Computed values

Formula, Space group, Case, Functional, Remark, Result
α-alumina, -, "point defect As_O, charge state +1", r2SCAN meta-GGA, "such values missed their lab check, which had only other elements", "initial-state Al 2p binding-energy shift from the perfect crystal (one atom 2.2 Å from the defect's centre) -0.06 eV; initial-state Al 2p binding-energy shift from the perfect crystal (one atom 2.3 Å from the defect's centre, the lower in value of 2 sorts there) -0.25 eV; initial-state Al 2p binding-energy shift from the perfect crystal (one atom 2.3 Å from the defect's centre, the higher in value of 2 sorts there) -0.14 eV; initial-state Al 2p binding-energy shift from the perfect crystal (one atom 2.7 Å from the defect's centre) 0.61 eV; initial-state Al 2p binding-energy shift from the perfect crystal (one atom 3.1 Å from the defect's centre) 0.64 eV; initial-state Al 2p binding-energy shift from the perfect crystal (one atom 4.3 Å from the defect's centre) 0.62 eV"
amorphous In-Ga oxide (In:Ga = 2:1), -, "O atom (bonded to 1 In and 2 Ga; 3.88 Å from the defect) at an O vacancy (charge +2; the missing O was bonded to 3 In and 1 Ga; nearest metals Ga at 2.1 Å, In at 2.2 Å, In at 2.6 Å, In at 2.6 Å and Ga at 3.3 Å)", LAK on r²SCAN geometries, such values missed their lab check; a learned potential made the glass, quadrupole coupling C_Q of ¹⁷O 3.88 MHz
the gas-phase reaction Ga(guan) → Ga + guan, -, "guan: N,N'-diisopropyl-2-dimethylamidoguanidinato", r²SCAN-D4//PBE0-D3(BJ), not checked against measurements, bond dissociation enthalpy at 298 K 350.4 kJ/mol
SiH2N(C(CH3)(NCH3))(CH3) adsorbate on the Ni(111) slab, -, -, rev-vdW-DF2, -, shortest bond from adsorbate N to surface Ni 1.96 Å; shortest bond from adsorbate Si to surface Ni 2.16 Å; shortest bond from adsorbate H to surface Ni 1.60 Å; longest C-N bond length within the adsorbate 1.48 Å; C-C bond length within the adsorbate 1.50 Å; N-Si bond length within the adsorbate 1.89 Å
amorphous In-Zn oxide (In:Zn = 1:5), -, "In atom (neighbours O at 2.16, 2.17, 2.17 and 2.23 Å; H at 1.76 Å; nearest metal Zn at 3.05 Å; 1.76 Å from the defect) at an O vacancy holding two H (charge +2; as one H on metal and a hydroxyl; the missing O was bonded to 3 In; nearest metals In at 2.1 Å, In at 2.2 Å, In at 2.9 Å, Zn at 3.5 Å and In at 3.6 Å)", r²SCAN ΔSCF, "not checked against measurements; a learned potential made the glass; without the cell's charged background, about 0.2 eV higher per unit of positive charge", core-level In 3d binding-energy shift (relative to its element's mean in the defect-free film) 0.15 eV
amorphous In-Ga-Zn-O (In:Ga:Zn = 2:3:1), -, "O atom (bonded to 1 In, 1 Ga and 2 Zn; 2.43 Å from the defect) at an O vacancy holding one H (charge -1; as H on metal; the missing O was bonded to 1 In and 2 Ga; nearest metals Ga at 1.8 Å, Ga at 1.8 Å, In at 2.1 Å, Ga at 3.6 Å and Ga at 3.6 Å)", r2SCAN meta-GGA, "such values missed their lab check; a learned potential made the glass; it may ionize in a larger cell; metals trap two of the electrons, and in HSE06 such forms are almost never as stable as charge +1", quadrupole coupling C_Q of ¹⁷O 4.10 MHz; field-gradient asymmetry η 0.37
ordered Hf0.5Zr0.5O2, Pc, "point defect V_O, polar orthorhombic phase, Hf and Zr in alternate (001) planes, charge +1, spin 1/2, on the O site with 1 Hf and 2 Zr at a mean 2.11 Å, about C1 symmetry, nucleus: O with 2 Hf at 2.05 to 2.14 Å and 1 Zr at 2.13 Å, 3.21 Å from the atom with the most spin", r²SCAN on HSE06 geometries, in a test radical the isotropic part was over 25% off the all-electron value, isotropic ¹⁷O hyperfine coupling a -12.2 MHz; axial ¹⁷O hyperfine coupling b (A∥ = a + 2b) -4.33 MHz
SiGe (F-43m) with B on 1.56% of the Ge sites (3.7×10²⁰ cm⁻³), -, "ordered alloy, periodic array of neutral dopants, at the undoped r2SCAN lattice, no spin-orbit coupling", LAK on r²SCAN geometries, not checked against measurements, Fermi level below the valence band edge (undoped host with as many holes in rigid bands) 0.187 eV; density of states at the Fermi level (undoped host with as many holes in rigid bands) 3.1e+21 per eV per cm³
C, Fd-3m, "Cu on C's site, net spin 2 μB at charge -1 and 1 μB at charge -2", HSE06 hybrid DFT, "the carrier changes its orbital on the way; such barriers missed their lab check, and real ones can be far lower", Marcus capture barrier (electron capture at charge -1) 2.26 eV
amorphous In-Ga-Zn oxide (In:Ga:Zn = 4:2:3), -, "O atom (bonded to 1 In and 2 Ga; 3.31 Å from the defect) at an O vacancy holding two H (charge 0; as two H on metals; the missing O was bonded to 3 In; nearest metals In at 1.9 Å, In at 2.2 Å, In at 2.3 Å, Zn at 2.9 Å and Zn at 3.2 Å)", r2SCAN meta-GGA, such values missed their lab check; a learned potential made the glass, quadrupole coupling C_Q of ¹⁷O 5.44 MHz; field-gradient asymmetry η 0.40
rhombohedral lanthanum aluminate, -, "point defect V_La, charge -3, atom: Al with 6 O at 1.86 to 1.94 Å, 3.2 Å from the defect", r2SCAN meta-GGA, -, Bader charge of Al (ground state) 2.52 e; change in the Bader charge of Al (from the perfect crystal) 0.00 e
wurtzite aluminum nitride, -, "point defect Sn_Al, net magnetization 1 μB (q = 0), 0 μB (q = -1)", r2SCAN meta-GGA, one charge is never the lowest (negative U); such values missed their lab check, "relaxation energy (charge 0, from the geometry of charge -1) 1.22 eV; Huang Rhys factor (charge 0, from the geometry of charge -1) 32; effective phonon energy (charge 0, along the 0/-1 configuration coordinate) 34 meV; relaxation energy (charge -1, from the geometry of charge 0) 1.26 eV; Huang Rhys factor (charge -1, from the geometry of charge 0) 24; effective phonon energy (charge -1, along the 0/-1 configuration coordinate) 47 meV"
bare W(110), -, "C atom (in C2H6Al; bonded to 3 H and Al) of reacted AlMe2Cl (split into C2H6Al (on W) and Cl (on W)), coverage 0.88 per nm²", RPBE ΔSCF on r²SCAN+rVV10 geometries, "its lab check passed, but had no case like this; other products may be lower", "core-level C 1s binding energy (from the Fermi level, calibrated to one measured line) 283.32 eV"
"Ru_Al in Al3Ti(110) (Al-terminated, top-plane site)", -, -, RPBE on rescaled rev-vdW-DF2 geometries, the same calculation in rev-vdW-DF2 missed its lab check on pure metals, "substitution energy (Ru taken from solid Ru, Al returned to solid Al) 0.57 eV; segregation energy (from the like site 5.4 Å deep, negative if this site is favored) 0.30 eV"
perovskite-phase SrTiO3 with 1 scandium and 1 niobium co-substituted for titanium in every 4 formula units, -, "most stable of the configurations tested, unstressed, P1 space group", DD-PBE0 on r²SCAN+rVV10 geometries, not checked against measurements, calculated band gap 3.89 eV
the aqueous reaction HF + Ge(OH)3(GeH3) → GeH4 + GeF(OH)3, -, "undissociated molecules at 1 mol/L in pure water, no explicit solvent", ωB97M-V/C-PCM//B3LYP-D4, checked against only a few measurements, Gibbs energy of reaction at 25 °C -37.9 kJ/mol
pair of neutral He and Rh atoms in vacuum, -, "energies in the center-of-mass system, classical scattering by the repulsive branch of the lowest state identified", scalar-relativistic LDA, not checked against measurements, momentum-transfer cross section (at 100 eV) 1.49 Å²; momentum-transfer cross section (at 300 eV) 0.787 Å²; momentum-transfer cross section (at 1000 eV) 0.332 Å²; momentum-transfer cross section (at 3000 eV) 0.119 Å²
the gas-phase reaction WI5 → WI4 + I, -, -, CCSD(T)//PBE0-D3(BJ), -, bond dissociation enthalpy at 298 K 118.7 kJ/mol
P at the Σ7 symmetric tilt grain boundary with [0001] tilt axis and (21-30) boundary plane in hcp Ru, -, "substitutional at a Ru site 0.6 Å from the GB plane, one solute per 0.61 nm²", r2SCAN meta-GGA, this method missed its lab check, segregation energy from a substitutional site in bulk Ru (negative if bound) -2.17 eV
anatase TiO2(101) after fluorination to 10.3 F nm⁻², -, "reaction Ti* + 4 F* + Hacac(g) → Ti vacancy + TiF3(acac)(g) + HF(g) at a top Ti atom (originally bonded to 4 O and 2 F), cell area 1.16 nm²", r²SCAN+rVV10, this method missed its lab check on which materials etch, overall reaction energy per atom removed 3.56 eV
CHCH(C)O adsorbed on the Mo (111) facet, -, -, RPBE//rev-vdW-DF2, the same calculation in rev-vdW-DF2 missed its lab check, "formation energy (against CH4(g), H2O(g) and H2(g)) 3.41 eV"
reaction FeH(CO)(g) + e⁻ → Fe(CO)⁺(g) + H(g) + 2e⁻, -, -, B2GP-PLYP-D3(BJ)//ωB97X-D3(BJ), not checked against measurements; spin-contaminated, thermochemical threshold energy at 0 K 9.75 eV
rutile MgF2, P42/mnm, P on F's site, HSE06 hybrid DFT, -, "distance from the P atom to its nearest neighbour, Mg (charge -2) 2.30 Å; displacement of the P atom from the lattice site (charge -2) 1.13 Å"
N_O defect in a-In-Ga-O (In/Ga = 1/1), -, "O site, d(Ga–O) = 1.84, 1.85 Å and d(In–O) = 2.18 Å in the defect-free cell", HSE06 hybrid DFT, "a learned potential made the glass; not checked against measurements, and a related check on crystals missed; one site in one model", "reaction energy of filling the O vacancy (negative if favourable) (from ½N2, charge 0 when empty and -1 when filled, Fermi level at the conduction band minimum) -0.12 eV; reaction energy of filling the O vacancy (negative if favourable) (from ½N2, charge +2 when empty and -1 when filled, Fermi level at the conduction band minimum) -0.84 eV"